Calculated properties

monoclinic Ni₅O₈ (C2/m, monoclinic)
functional: r²SCAN
remark: not the ground state
average nearest-neighbor distance around O (CN = 3): 1.881 Å